Computed values

| Formula | Symmetry | Case | Functional | Remark | Substitution energy [eV] |
|---|---|---|---|---|---|
| PdNb2S6 | C2/m | P substituting for S (site 1 of 3), 1 in 18 | rVV10 | - | 1.6 |
| Mo3S3Se2Te | P3m1, No. 156 | Sb_Te, 1 in 4 | HSE06+D3(BJ) | doubtful: it includes the strain energy of another functional's geometry | 1.0 |
| Ca3LaPd4 | P4/mmm, No. 123 | Mg_Ca (next to 6 Ca and 8 Pd), 1 in 12 | rev-vdW-DF2 | doubtful: it includes the strain energy of another functional's geometry | 0.5 |
| chalcopyrite cadmium silicon diarsenide | - | Sr_Cd, 1 in 8 | PET-MAD-S 1.6 (machine-learned potential) | - | -0.7 |